Calculated properties

1. (111)-oriented Rb2PdF6 surface (Fm-3m), 4.9 Å thick layer: PET-MAD-S 1.6 (machine-learned potential) surface energy 0.15 J/m^2
2. CaSn2S4 (Ama2): r²SCAN cell parameter a 9.658 Å, b-axis lattice constant 10.10 Å, cell parameter along the c axis 7.299 Å
3. ordered MgHf1.5Ti0.5O5 (Cm): SevenNet-0 (machine-learned potential) maximum phonon frequency at Γ (simulation cell) 700.7 cm-1, E_mix (ref. MgTi2O5 and MgHf2O5, both Cmcm) 9.776 meV per atom
4. VNbO4 (C2/c): r2SCAN+D3(BJ)-ATM maximum spin magnetic moment on a single atom 1.524 Bohr magnetons